Computed values

crystal	system	theory	remark	adsorption energy, negative when adsorption is favourable [eV]
thiophene adsorbed on hydroxylated monoclinic HfO2(-111), with 2.3 terminal OH and 2.3 bridging OH per nm²	coverage 0.76 per nm², intact	RPBE-D3//r2SCAN+rVV10	not checked against measurements	-0.73
GaMe3 adsorbed on α-cristobalite SiO2(101) with 4.9 Si-CH3 per nm²	coverage 0.61 per nm², intact	RPBE-D3//r2SCAN+rVV10	not checked against measurements	-0.46
HBr on an a-Al2O3 surface with an OH density of 7.2 nm⁻²	coverage 0.90 per nm², intact	RPA@PBEsol//r2SCAN+rVV10	not checked against measurements; one small patch, and a learned potential made the glass; the surface is metastable, as it has a lower form; at best metastable, as a reacted form is lower in r2SCAN+rVV10	-0.29
pyridine adsorbed on Si(100)-(2×1), with one F on each dimer atom	coverage 0.85 per nm², intact	rev-vdW-DF2//r2SCAN+rVV10	not checked against measurements; at best metastable, as a reacted form is lower in r2SCAN+rVV10	-0.61
Ti(OMe)4 adsorbed on bare Mo(110)	coverage 0.89 per nm², intact	rev-vdW-DF2	the same calculation in r2SCAN+rVV10 missed its lab check; counts from the monomer, though the vapour can be largely dimers	-3.00